Computed values

ordered TiBr1.5Cl2.5 [P1] by PBE+D3(BJ) => density ρ 3.195 g/cm^3, nearest-neighbor distance averaged over all atoms 2.307 Å, a-axis lattice constant 6.018 Å, cell parameter along the b axis 6.270 Å, c-axis length 7.416 Å, average nearest-neighbor distance for chlorine atoms 2.297 Å
ThS3 (thorium sulfide) [P21/m] by r²SCAN+D3(BJ) => density ρ 5.324 g/cm^3, nearest-neighbor distance averaged over all atoms 2.468 Å, a-axis lattice constant 5.463 Å, cell parameter along the b axis 4.159 Å, c-axis length 9.083 Å, angle between the a and c axes of the conventional cell 97.24 °
NaLaZr2O6 [I-42m] by r²SCAN => density ρ 5.391 g/cm^3, a-axis lattice constant 5.701 Å, avg. distance from Zr to its 6 NNs 2.091 Å
ThGeO4 [I41/amd] by r²SCAN => density ρ 7.090 g/cm^3, nearest-neighbor distance averaged over all atoms 1.857 Å, a-axis lattice constant 7.259 Å, c-axis length 6.555 Å, avg. distance from Ge to its 4 NNs 1.757 Å [experiment: density = 7.16 g/cm³ (zircon (β), X-ray density), a = 7.238, c = 6.53 Å (zircon (β), hydrothermally prepared)]
ordered GeSe0.75S0.25 [R3m] by rev-vdW-DF2 => density ρ 5.132 g/cm^3, nearest-neighbor distance averaged over all atoms 2.588 Å, a-axis lattice constant 7.847 Å, c-axis length 10.19 Å, avg. distance from Se to its 3 NNs 2.690 Å, avg. distance from S to its 3 NNs 2.520 Å
Na3AgO2 [R-3c] by GGA-PBE => density ρ 3.492 g/cm^3, nearest-neighbor distance averaged over all atoms 2.200 Å, a-axis lattice constant 6.878 Å, c-axis length 14.54 Å, avg. distance from Ag to its 2 NNs 2.030 Å
ordered Co2Hf0.5Zr0.5Si2 [Cmmm] by GGA-PBEsol => density ρ 7.856 g/cm^3, nearest-neighbor distance averaged over all atoms 2.346 Å, a-axis lattice constant 5.228 Å, cell parameter along the b axis 9.558 Å, c-axis length 5.227 Å, avg. distance from Hf to its 16 NNs 2.941 Å
Al5GaP3As3 [Cm] by GGA-PBEsol => density ρ 3.351 g/cm^3, nearest-neighbor distance averaged over all atoms 2.390 Å, a-axis lattice constant 6.817 Å, cell parameter along the b axis 11.81 Å, c-axis length 6.820 Å, angle between the a and c axes of the conventional cell 109.5 °
Ti3Ni3CdSi2 [Amm2] by GGA-PBEsol => density ρ 6.630 g/cm^3, nearest-neighbor distance averaged over all atoms 2.401 Å, a-axis lattice constant 3.199 Å, cell parameter along the b axis 11.46 Å, c-axis length 6.669 Å, avg. distance from Cd to its 12 NNs 2.789 Å
InGaAl2O6 [R3] by GGA-PBE => density ρ 5.549 g/cm^3, nearest-neighbor distance averaged over all atoms 1.926 Å, a-axis lattice constant 5.069 Å, c-axis length 13.49 Å, avg. distance from Ga to its 6 NNs 2.038 Å, avg. distance from In to its 6 NNs 2.201 Å
ordered In0.5Al0.375Ga0.125P0.5As0.5 [P1] by GGA-PBEsol => density ρ 4.470 g/cm^3, nearest-neighbor distance averaged over all atoms 2.445 Å, a-axis lattice constant 7.068 Å, cell parameter along the b axis 7.069 Å, c-axis length 8.155 Å, avg. distance from Ga to its 4 NNs 2.429 Å
Hf3MoW2N6 (hafnium molybdenum tungsten nitride) [P-62m] by r²SCAN => density ρ 13.88 g/cm^3, nearest-neighbor distance averaged over all atoms 2.179 Å, a-axis lattice constant 5.119 Å, c-axis length 5.708 Å, avg. distance from W to its 6 NNs 2.135 Å, avg. distance from Mo to its 6 NNs 2.170 Å
ZrTa5Au2 [P-4m2] by GGA-PBEsol => density ρ 16.23 g/cm^3, nearest-neighbor distance averaged over all atoms 2.681 Å, a-axis lattice constant 5.218 Å, c-axis length 5.223 Å, avg. distance from Zr to its 14 NNs 3.043 Å, avg. distance from Ta to its 14 NNs 3.032 Å
Li4C2P3N [Amm2] by GGA-PBEsol => density ρ 1.305 g/cm^3, nearest-neighbor distance averaged over all atoms 1.785 Å, a-axis lattice constant 6.539 Å, cell parameter along the b axis 6.449 Å, c-axis length 9.575 Å, average nearest-neighbor distance for nitrogen atoms 1.223 Å
MgCd4ZnSe5S [Pm] by LDA => density ρ 5.259 g/cm^3, nearest-neighbor distance averaged over all atoms 2.496 Å, a-axis lattice constant 7.187 Å, cell parameter along the b axis 4.155 Å, c-axis length 10.22 Å, angle between the a and c axes of the conventional cell 90.23 °
Ca4Zr4S11O [P1] by GGA-PBE => density ρ 3.399 g/cm^3, nearest-neighbor distance averaged over all atoms 2.515 Å, a-axis lattice constant 6.495 Å, cell parameter along the b axis 6.983 Å, c-axis length 9.634 Å, avg. distance from O to its 3 NNs 2.355 Å
BaPbTiSnO6 [Imm2] by GGA-PBE => density ρ 6.660 g/cm^3, nearest-neighbor distance averaged over all atoms 2.064 Å, a-axis lattice constant 5.516 Å, cell parameter along the b axis 5.572 Å, c-axis length 9.850 Å, avg. distance from Pb to its 4 NNs 2.479 Å
ordered ZnTe0.25S0.75 [P-43m] by GGA-PBEsol => density ρ 4.737 g/cm^3, nearest-neighbor distance averaged over all atoms 2.378 Å, a-axis lattice constant 5.541 Å, avg. distance from Te to its 4 NNs 2.546 Å, avg. distance from S to its 4 NNs 2.355 Å
CsRbNi2Cl6 [P-6m2] by r²SCAN => density ρ 3.509 g/cm^3, nearest-neighbor distance averaged over all atoms 2.638 Å, a-axis lattice constant 7.114 Å, c-axis length 5.922 Å, avg. distance from Cs to its 12 NNs 3.628 Å, avg. distance from Rb to its 12 NNs 3.626 Å
Rb4SrMgZn2F12 [I4/mmm] by GGA-PBEsol => density ρ 4.430 g/cm^3, nearest-neighbor distance averaged over all atoms 2.199 Å, a-axis lattice constant 6.019 Å, c-axis length 16.82 Å, avg. distance from Mg to its 6 NNs 2.004 Å, avg. distance from Sr to its 6 NNs 2.323 Å
ordered Al0.25Ga0.75P0.75As0.25 [Amm2] by GGA-PBEsol => density ρ 4.020 g/cm^3, nearest-neighbor distance averaged over all atoms 2.370 Å, a-axis lattice constant 3.893 Å, cell parameter along the b axis 7.787 Å, c-axis length 11.01 Å, avg. distance from Ga to its 4 NNs 2.384 Å
SrCaHfSnO6 [I-4] by GGA-PBEsol => density ρ 6.665 g/cm^3, nearest-neighbor distance averaged over all atoms 2.145 Å, avg. distance from Sr to its 8 NNs 2.708 Å, avg. distance from Ca to its 8 NNs 2.633 Å
GeSnSiN4 [I212121] by GGA-PBEsol => density ρ 5.547 g/cm^3, nearest-neighbor distance averaged over all atoms 1.804 Å, a-axis lattice constant 6.800 Å, cell parameter along the b axis 6.941 Å, c-axis length 6.989 Å, avg. distance from Si to its 4 NNs 1.748 Å
intermetallic Ag5W3 [Im-3m] by GGA-PBE => density ρ 13.36 g/cm^3, nearest-neighbor distance averaged over all atoms 2.803 Å, a-axis lattice constant 6.472 Å, avg. distance from Ag to its 8 NNs 2.803 Å